Calculated properties

| Formula | Symmetry | System | Functional | Remark | Result |
|---|---|---|---|---|---|
| a shorted capacitor of polar (Pca21) Hf0.5Zr0.5O2 (001) between RuAl(110) electrodes | - | 8 cation planes thick, ordered alloy, CsCl-type RuAl strained to fit the film, abrupt single-domain model, polarization counted from cubic fluorite, with 1/2 O removed for each outermost cation at its top interface, polarized toward the top interface, planes counted from the interface that the polarization points away from | r²SCAN+rVV10 | not checked against measurements | plane-resolved DOS at E = E<sub>F</sub> in cation plane no. 7 0.0090 per eV per cation; plane-resolved DOS at E = E<sub>F</sub> in cation plane no. 8 0.16 per eV per cation |
| amorphous Ga-Zn oxide (Ga:Zn = 1:2) | - | Zn atom (bonded to 3 O and 2 H; to 4 O without the defect; 1.70 Å from the defect) at an O vacancy holding two H (charge 0; as two H on metals; the missing O was bonded to 2 Ga and 1 Zn; nearest metals Zn at 1.7 Å, Ga at 2.3 Å, Ga at 2.3 Å, Zn at 3.4 Å and Ga at 3.4 Å) | r2SCAN | such values missed their lab check; a learned potential made the glass | ⁶⁷Zn quadrupole coupling constant (C_Q) 11.9 MHz; η<sub>Q</sub> 0.58 |
| β-phase Si<sub>3</sub>N<sub>4</sub>(0001) functionalized with 6.0 NH<sub>2</sub> nm⁻² and 6.0 NH nm⁻² | - | one impact of a neutral 25 eV Ar atom, incident along the normal, on a line that passes 1.55 Å from H 0.1 Å above the top and 0.40 Å from H 0.8 Å below the top, slab at 0 K, at the moment of the greatest force on the projectile | r2SCAN | not checked against measurements; one trajectory, not a mean | E<sub>pot</sub> relative to the resting slab plus the isolated projectile 10.68 eV |
| a-InGaO (In:Ga = 2:1) | - | O atom (bonded to 2 In and 1 Ga; 2.47 Å from the defect) at an O vacancy with one H 4.4 Å away (charge +1; as H on metal; the missing O was bonded to 1 In and 2 Ga; the metals nearest to the vacant site are Ga at 2.1 Å, Ga at 2.5 Å, In at 2.7 Å, In at 3.1 Å and Ga at 3.2 Å) | r2SCAN | such values missed their lab check; a learned potential made the glass | ¹⁷O quadrupole coupling constant (C_Q) 4.66 MHz; η<sub>Q</sub> 0.44 |
| bixbyite In<sub>2</sub>O<sub>3</sub> | No. 206 | native oxygen interstitial (O<sub>i</sub>), charge -2, C3 symmetry, local vibrational mode: the 3rd highest of 3, 2-fold degenerate | r2SCAN | its lab check passed, but had no case like this; less sure, as it changed much in a smaller cell; may lie within the host's longitudinal optical band | Δω<sub>harm</sub> (¹⁶O → ¹⁸O at the defect O) -4.3 cm⁻¹ |
| Mn-doped Σ17(530)[001] symmetric tilt grain boundary in bcc Mo | - | substitutional at Mo site, 3.46 solute atoms/nm² | r²SCAN + Landauer transport | this method missed its lab check on pure metals' clean boundaries; what a magnetic solute adds depends strongly on the functional; the functionals differ on the solute's moment; may not be converged | spin-up resistance-area product 1.65 fΩ m²; specific resistance of the spin-down channel 1.53 fΩ m² |
| diamond cubic Si | No. 227 | complex of substitutional gold and a vanadium interstitial defect, charge +1, spin 1/2, about C2v symmetry, nucleus: Si with 4 Si at 2.33 to 2.42 Å and 1 V at 2.47 Å, 2.47 Å from the atom with the most spin, mean of 2 alike | r²SCAN on HSE06 geometries | the ground state is unsure; may be spin-contaminated | net spin within the atom's Voronoi cell 0.028 electrons |
| o-Hf<sub>0.5</sub>Zr<sub>0.5</sub>O<sub>2</sub>(100) on a-SiO<sub>2</sub> | - | added Al atom (bonded to 4 O at 1.83 to 1.96 Å and 1 Si at 2.53 Å; 1.5 Å into the orthorhombic Hf0.5Zr0.5O2 from the interface) at an O vacancy with 2 Al in place of Hf and Zr beside it (charge -2; 1.0 Å into the orthorhombic Hf0.5Zr0.5O2 from the interface) in a stack | HSE06 ΔSCF | atoms' shifts narrowly missed their lab check; one small model of the interface; the alloy is an ordered stand-in | core-level Al 2p binding energy (from the valence band maximum of orthorhombic Hf0.5Zr0.5O2, calibrated to one measured line) 70.65 eV |
| PZT 50/50 | R3m | substitutional potassium impurity at the titanium site | HSE06 | this charge state isn't settled | minimum K–O interatomic distance in charge state +1 2.47 angstrom; K displacement from the ideal lattice site, charge state +1 0.72 angstrom; minimum K–O interatomic distance in charge state -1 2.43 angstrom; K displacement from the ideal lattice site, charge state -1 0.76 angstrom; minimum K–O interatomic distance in charge state -3 2.25 angstrom; K displacement from the ideal lattice site, charge state -3 0.23 angstrom |
| hexagonal TiB<sub>2</sub> | No. 191 | fluorine interstitial defect (F<sub>i</sub>), in 1 bar HF + 1 bar H<sub>2</sub>, provided no compound precipitates | r2SCAN | not checked against measurements | log₁₀ solubility of F (F/host atomic ratio) at 100 °C -93.0; log₁₀ solubility of F (F/host atomic ratio) at 400 °C -53.8; log₁₀ solubility of F (F/host atomic ratio) at 800 °C -35.5 |
| gaseous CoHF | - | name: fluorohydridocobalt | binary-encounter-Bethe (BEB) theory on G0W0 levels//ωB97X-D3(BJ) | not checked against measurements | electron-impact total ionization cross section (TICS) at 100 eV 5.21 Å²; electron-impact total ionization cross section (TICS) at 200 eV 4.78 Å²; electron-impact total ionization cross section (TICS) at 500 eV 3.27 Å²; electron-impact total ionization cross section (TICS) at 1000 eV 2.13 Å² |
| hexagonal La2O3 | P-3m1 | Mn on La's site, charge 0, spin 2, about C1 symmetry, nucleus: O with 1 Mn at 1.93 Å and 4 La at 2.72 to 2.89 Å, 1.93 Å from the atom with the most spin | HSE06 | - | principal component of A(¹⁷O) with the smallest absolute value -2.33 MHz; oxygen-17 hyperfine interaction tensor eigenvalue with the middle absolute value 5.42 MHz; principal component of A(¹⁷O) with the largest absolute value -5.60 MHz; core contribution to the ¹⁷O Fermi contact term 0.17 MHz |